Simulation summary

Crystal	Space group	Method	Interband contribution to ε2 at 0.5 eV	Interband contribution to ε2 at 0.75 eV	Interband contribution to ε2 at 1 eV	Interband contribution to ε2 at 1.25 eV	Interband contribution to ε2 at 1.5 eV	Interband contribution to ε2 at 2 eV
TaRuRhIn	F-43m	r²SCAN	32	26	19	13	17	22